DFT results

* Al(CH3CH(CH2)CH3)2Cp adsorbed on Al/Cu-terminated η2-CuAl(001) (axes b < c < a): r²SCAN+rVV10//rev-vdW-DF2 (remark: the same calculation in rev-vdW-DF2 missed its lab check on binding energies; an adsorbate's ring lies on the surface, and has nearly left its metal) harmonic free energy of adsorption at 10 Pa (200 °C) -0.24 eV, harmonic free energy of adsorption at 10 Pa (300 °C) 0.10 eV, harmonic free energy of adsorption at 10 Pa (400 °C) 0.44 eV
* AlClI2 adsorbed on the ZrAl3(110) surface, D0₂₃ structure, Al-terminated: rev-vdW-DF2 (remark: this method missed its lab check on binding energies; some starts fell apart, so it may be short-lived) harmonic free energy of adsorption at 10 Pa (200 °C) -1.16 eV, harmonic free energy of adsorption at 10 Pa (300 °C) -0.89 eV, harmonic free energy of adsorption at 10 Pa (400 °C) -0.62 eV
* Al(C2H5)2Cl on the θ-CuAl2(101) surface terminated by Al and Cu: r²SCAN+rVV10//rev-vdW-DF2 (remark: the same calculation in rev-vdW-DF2 missed its lab check on binding energies) harmonic free energy of adsorption at 10 Pa (200 °C) -0.37 eV, harmonic free energy of adsorption at 10 Pa (300 °C) -0.11 eV, harmonic free energy of adsorption at 10 Pa (400 °C) 0.16 eV
* Al(CH2CHCH2)Cl2 adsorbed on Al-terminated Ni2Al3(10-11): optB88-vdW//rev-vdW-DF2 (remark: the same calculation in rev-vdW-DF2 missed its lab check on binding energies) harmonic free energy of adsorption at 10 Pa (200 °C) -1.38 eV, harmonic free energy of adsorption at 10 Pa (300 °C) -1.07 eV, harmonic free energy of adsorption at 10 Pa (400 °C) -0.76 eV